Fe2BaO6 (space group P-31m)
functional: r²SCAN
remark: not the ground state; doubtful
mean electron mass: 2.33 electron masses

Fe3WSi2 (space group P4/mmm)
functional: r²SCAN
lattice constant a: 2.717 Å
lattice constant c: 8.974 Å
density: 10.21 g/cm³
mean distance to the nearest neighbour: 2.383 Å
shortest distance from Fe to its first shell of neighbours: 2.326 Å
longest distance from Fe to its first shell of neighbours: 2.717 Å

Sc4NO3 (space group Pm-3m)
functional: TPSS
density of states within about 0.2 eV of the Fermi level: 0.320 states/eV per atom

AgRe3 (space group Cmmm)
functional: LDA
volume: 14.9 Å³ per atom

FeO2 (space group P4_2nm)
functional: r²SCAN
largest spin moment on one atom: 1.713 μB

ZnCdS2 (space group Cm)
functional: r2SCAN+D4
remark: doubtful: it includes the strain energy of another functional's geometry
energy of formation: -0.94 eV per atom

GaNi2In (space group P4/mmm)
functional: r2SCAN+rVV10
energy of formation: -0.26 eV per atom

Nb3Ru4Ag (space group I4/mmm)
functional: optB88-vdW
volume: 15.9 Å³ per atom

Mo2RhCo (space group Pmmm), +3.6% uniaxial strain along [001], other dimensions held
functional: PET-MAD-S 1.6 (machine-learned potential)
energy relative to the unstrained cell: 22.16 meV/atom
uniaxial stress, positive in tension: 14.05 GPa

Al4ZrY (space group F-43m)
functional: SOGGA
density of states within about 0.2 eV of the Fermi level: 0.363 states/eV per atom
shear modulus (Hill average): 85.84 GPa
Young's modulus (Hill average): 201.5 GPa
elastic constant C11: 227.6 GPa
elastic constant C12: 40.59 GPa
elastic constant C44: 81.08 GPa

InK3I4 (space group I4/mmm), +3% strain applied along the [100] axis
functional: HSE
calculated band gap: 2.93 eV

B4N2PAs (space group P3m1), at 12 GPa
functional: GGA-PBEsol
volume: 8.7 Å³ per atom

In2ZnLaCd (space group I4mm)
functional: SevenNet-0 (machine-learned potential)
shear modulus (Hill average): 13.09 GPa
Young's modulus (Hill average): 36.43 GPa
elastic constant C11: 69.16 GPa
elastic constant C12: 44.09 GPa
elastic constant C13: 49.56 GPa
elastic constant C33: 84.25 GPa

Ag2LiSbS4 (space group I-4), -1% strain applied along the [110] axis
functional: HSE
calculated band gap: 1.99 eV

InTi (space group Pmma)
functional: SevenNet-0 (machine-learned potential)
energy of formation: -0.15 eV per atom

ZnRb2GeTe4 (space group I-42m)
functional: rSCAN
volume: 34.8 Å³ per atom

Ru2CaP2 (space group I4/mmm)
functional: PET-OMat-S (machine-learned potential)
remark: without LO-TO splitting
top optical phonon: 360 cm⁻¹

MoTaSe4 (space group P-6m2)
functional: BEEF-vdW
remark: without LO-TO splitting
top optical phonon: 328 cm⁻¹

ZnAuHf4N2 (space group P-6m2)
functional: PET-MAD-S 1.6 (machine-learned potential)
remark: without LO-TO splitting
top optical phonon: 514 cm⁻¹

Ga4Te3Se (space group P3m1), under 6 GPa
functional: HSE06+D3(BJ)
volume: 24.3 Å³ per atom

InCdF3 (space group Pm-3m)
functional: HSE
calculated band gap: 4.15 eV

MoMgSrCaO6 (space group F-43m)
functional: r2SCANh
volume: 11.9 Å³ per atom

Ga2IrRu (space group P4/mmm)
functional: r²SCAN
bulk modulus: 238 GPa

BiSnCu (space group P6_3mc), under 4 GPa
functional: GGA-PBEsol
lowest optical phonon at the zone centre (negative if imaginary): 43.43 cm⁻¹